First-principles data

r²SCAN+rVV10 predicts that In3GaSe4 (No. 65) (+3% [001] uniaxial strain) has a density of states within about 0.2 eV of the Fermi level of 0.357 states/eV per atom.